Measurements on In2S3 (β, I41/amd) find a band gap of 2.0 eV (direct). In2S3 (space group Fddd) was studied in DFT-HSE06, where its calculated band gap equals 1.84 eV. Within DFT-r2SCAN, Ru3Rh2Pt (space group C2/m) is found to have a width of hyperbolic range of 0.00 eV and a mean interband ε2 from 800 to 2500 nm of 92. La3Pd3Ag (space group C2/m) was studied in DFT-r2SCAN, where its formation energy equals -0.71 eV/atom. MgPdGa3 (space group P21/c) was studied in DFT-r2SCAN, where its resistivity times mean free path along worst axis equals 25.3 ×10⁻¹⁶ Ω m².